Calculations on a slab model of the tetragonal Hf0.5Zr0.5O2 (112) surface (P42/nmc, free-standing, 8 cation layers) (indices defined for lattice constants 3.6, 3.6, 5.2 Å, hafnium and zirconium occupying alternate planes, double-sided adsorption with 1 H2O per side in a 37 Å² cell) with r²SCAN+rVV10 (remark: not checked against measurements; it may have no barrier to the lower form; sensitive to the arrangement of H; only metastable) yield an effective coordination number (ECoN) of cation layer 7 from the higher-vacuum-level surface of 6.1 and an effective coordination number (ECoN) of cation layer 8 from the higher-vacuum-level surface of 5.6.
Calculations on a polar o-phase (Pca21) HfO2 (011) film with 8 layers of metal ions and vacuum on both sides (polar axis [001], clean surfaces, cell relaxed in plane, unrelaxed areas, surfaces named by the polarization before relaxation) with r²SCAN+rVV10 (remark: not checked against measurements; the film left that phase as it relaxed, and what it became depends on the search) yield an eff. coordination no., cation layer 7 from the positive-polarization side of 6.7 and an eff. coordination no., cation layer 8 from the positive-polarization side of 5.9.